First-principles data

Compound  Symmetry  Theory  Result
KNa<sub>2</sub>CrO<sub>4</sub>  I222, No. 23  DFT-HSE06  calculated minimum direct energy gap 2.51 eV
Sc<sub>4</sub>GaSbO  Cmcm, No. 63  DFT-r2SCAN  mean Bader charge on scandium atoms 1.45 e; mean Bader charge on gallium atoms -2.22 e; mean Bader charge on antimony atoms -2.06 e; mean Bader charge on oxygen atoms -1.53 e
VRhPtZn  P4mm, No. 99  DFT-r2SCAN  ω<sub>p</sub> 4.12 eV; square root of the mean-square Fermi velocity 4.85 ×10⁵ m/s; ρλ 15.4 ×10⁻¹⁶ Ω m²; minimum plasma frequency 3.23 eV; maximum Drude plasma frequency 4.50 eV; ρλ product along the best axis 12.8 ×10⁻¹⁶ Ω m²
Fe<sub>5</sub>Zn<sub>2</sub>Ga  I4/mmm, No. 139  DFT-r2SCAN  resistivity–mean free path product along the worst axis 13.5 ×10⁻¹⁶ Ω m²; current spin polarization 56 %
Pt2Ag2B  P4/mbm  DFT-r2SCAN  interband ε<sub>2</sub> at 3 eV 18; interband ε<sub>2</sub> at 5 eV 5.9
Ba<sub>2</sub>ScV<sub>3</sub>O<sub>11</sub>  P2<sub>1</sub>/c, No. 14  DFT-r2SCAN  energy spacing of the two uppermost valence bands 0.00 eV
CsMn<sub>3</sub>O<sub>6</sub>  C2, No. 5  r2SCAN + SOC  magnetocrystalline anisotropy constant 0.73 MJ/m³; magneto-crystalline anisotropy energy E<sub>MCA</sub> 0.24 meV per magnetic atom
ZrWIr<sub>6</sub>  P-6m2, No. 187  DFT-r2SCAN  number of electrons in occupied 4d states per Zr atom 3.1; normalized first moment of the occupied Zr 4d projected density of states about E<sub>F</sub> -3.36 eV; number of electrons in occupied 5d states per W atom 4.8; normalized first moment of the occupied W 5d projected density of states about E<sub>F</sub> -3.58 eV; number of electrons in occupied 5d states per Ir atom 7.8; normalized first moment of the occupied Ir 5d projected density of states about E<sub>F</sub> -3.59 eV
TaNb<sub>6</sub>W<sub>3</sub>  P2<sub>1</sub>/m, No. 11  DFT-r2SCAN  volume 17.3 Å³/atom
SrNiPu2N4  Cmcm  DFT-r2SCAN  ω<sub>p</sub> 1.24 eV; square root of the mean-square Fermi velocity 1.54 ×10⁵ m/s; ρλ 53.1 ×10⁻¹⁶ Ω m²; minimum plasma frequency 0.54 eV; maximum Drude plasma frequency 1.74 eV; ρλ product along the best axis 28.2 ×10⁻¹⁶ Ω m²
MnPd5Pt2  Pbam  DFT-r2SCAN  volume 14.9 Å³/atom
BaCuAg  I-4m2, No. 119  DFT-r2SCAN  interband ε<sub>2</sub> at 0.5 eV 42; interband ε<sub>2</sub> at 0.75 eV 31; interband ε<sub>2</sub> at 1 eV 26; interband ε<sub>2</sub> at 1.25 eV 18; interband ε<sub>2</sub> at 1.5 eV 23; interband ε<sub>2</sub> at 2 eV 13
Ag<sub>3</sub>AuO<sub>2</sub>  R-3m, No. 166  DFT-r2SCAN  energy spacing of the two uppermost valence bands 0.00 eV
K<sub>3</sub>CaCe<sub>2</sub>O<sub>6</sub>  C2/m, No. 12  r2SCAN+U  B<sub>0</sub> 77 GPa
Y6Ge2TeS3  C2/m  DFT-r2SCAN  ε′(633 nm) 4.2; imaginary dielectric function ε<sub>2</sub>(633 nm) 8.7
La<sub>2</sub>Ni<sub>3</sub>CuSi<sub>4</sub>  P-4m2, No. 115  DFT-r2SCAN  unscreened Drude plasma frequency ħω_p 4.57 eV; lowest unscreened intraband plasma energy over electric-field directions 3.49 eV; lowest plasmon energy ħω_pl 15.32 eV; Q<sub>LSP</sub> (−ε′/ε″) at 633 nm 0.03; total solar absorptance of an opaque surface 45 %; daylight transmittance of a 10 nm film 36 %
NaFeTi<sub>3</sub>O<sub>8</sub>  Cm, No. 8  r2SCAN+U  conduction-band effective mass along b 6.5 mₑ; electron effective mass at 9° from the c axis 12 mₑ; conduction-band effective mass 9° off the bc-plane normal 14 mₑ
Y<sub>2</sub>HfS<sub>5</sub>  Pnma, No. 62  DFT-r2SCAN  slope of E<sub>g</sub> versus pressure -17.3 meV/GPa; calculated ∂E<sub>g</sub>/∂(ln V) 1.57 eV; calculated hydrostatic deformation potential of the lowest direct gap (dE/d ln V) 1.57 eV; bulk modulus 91.1 GPa
Zr<sub>5</sub>RhZn<sub>4</sub>  P4/mmm, No. 123  DFT-r2SCAN  mean Bader charge on zirconium atoms 1.21 e; mean Bader charge on rhodium atoms -1.71 e; mean Bader charge on zinc atoms -1.08 e
BaAl<sub>2</sub>GeSi  P3m1, No. 156  DFT-r2SCAN  total solar absorptance of an opaque surface 58 %; daylight transmittance of a 10 nm film 32 %; spectral width of the hyperbolic regime 0.00 eV; average interband contribution to Im(ε) in the 800–2500 nm range 7.0
Cs<sub>2</sub>Li<sub>14</sub>Pb<sub>3</sub>O<sub>14</sub>  Immm, No. 71  DFT-r2SCAN  principal component of the electric field gradient at the cesium site -7.29 ×10²¹ V/m²; asymmetry parameter η of the Cs EFG tensor 0.03; magnitude of the Cs quadrupole coupling constant 0.605 MHz; highest Cs NQR frequency 0.130 MHz
Sr<sub>4</sub>Pt<sub>2</sub>Zn<sub>3</sub>  C2/m, No. 12  DFT-r2SCAN  interband ε<sub>2</sub> at 0.5 eV 56; interband ε<sub>2</sub> at 0.75 eV 40; interband ε<sub>2</sub> at 1 eV 32; interband ε<sub>2</sub> at 1.25 eV 24; interband ε<sub>2</sub> at 1.5 eV 19; interband ε<sub>2</sub> at 2 eV 11
La2NS  R-3m  DFT-r2SCAN  CIE L* 35; a* coordinate in CIELAB color space 4; CIELAB b* -27; C*<sub>ab</sub> 27
W<sub>2</sub>CrMn<sub>3</sub>  R-3m, No. 166  DFT-r2SCAN  volume 13.0 Å³/atom
C<sub>10</sub>H<sub>6</sub>Cl<sub>4</sub>CuI<sub>2</sub>N<sub>2</sub>  C2/m, No. 12  r2SCAN+rVV10  magnitude of the N quadrupole coupling constant 2.56 MHz; highest N NQR frequency 2.06 MHz; principal component of the electric field gradient at the iodine site 117 ×10²¹ V/m²; asymmetry parameter η of the I EFG tensor 0.08; magnitude of the I quadrupole coupling constant 1949 MHz; highest I NQR frequency 584 MHz
Sc<sub>2</sub>WH<sub>6</sub>  Fm-3m, No. 225  DFT-r2SCAN  electron DOS effective mass 1.3 mₑ; effective DOS N<sub>c</sub> (T = 300 K) 3.8e+19 cm^-3; energy separation to the next conduction band 1.06 eV; hole effective mass m<sub>h</sub>* 3.6 mₑ; m<sub>dh</sub>* 12 mₑ; effective density of states in the valence band at 300 K 1e+21 cm^-3
Rb8H3Cl4F  R-3m  r2SCAN+rVV10  m<sub>e</sub>* 0.61 mₑ
Ba<sub>2</sub>CuF<sub>6</sub>  I4/mmm, No. 139  DFT-r2SCAN  ratio of bulk modulus to shear modulus 2.40; v<sub>l</sub> 4.34 km/s; transverse sound velocity 2.24 km/s; Debye sound velocity v<sub>D</sub> 2.51 km/s; Debye temperature θ<sub>D</sub> 304 K; κ<sub>min</sub> 0.81 W/(m·K)
La<sub>12</sub>Rh<sub>2</sub>Ir<sub>5</sub>  C2/m, No. 12  DFT-r2SCAN  La-5d N(E<sub>F</sub>) per eV per La atom 0.84; La-4f N(E<sub>F</sub>) per eV per La atom 0.074; Rh-4d N(E<sub>F</sub>) per eV per Rh atom 0.13; Ir-5d N(E<sub>F</sub>) per eV per Ir atom 0.17
SrYAuTe<sub>3</sub>  P2<sub>1</sub>/m, No. 11  r2SCAN+rVV10  mean Sr Bader volume 20.3 Å3; mean Y Bader volume 16.0 Å3; mean Au Bader volume 24.5 Å3; mean Te Bader volume 41.4 Å3
Ru<sub>2</sub>AlSb  Fm-3m, No. 225  DFT-r2SCAN  ε′(633 nm) 7.8; imaginary dielectric function ε<sub>2</sub>(633 nm) 15
Pb3Y2Sn3S12  Pmc21  DFT-r2SCAN  mean Bader charge on lead atoms 1.15 e; mean Bader charge on yttrium atoms 2.04 e; mean Bader charge on tin atoms 1.68 e; mean Bader charge on sulfur atoms -1.05 e